Computed values

RPBE//PBE0-D3(BJ) run on the gas-phase reaction AlF3 → AlF2 + F (remark: not checked against measurements) finished: reaction enthalpy at 298 K = 606.4 kJ/mol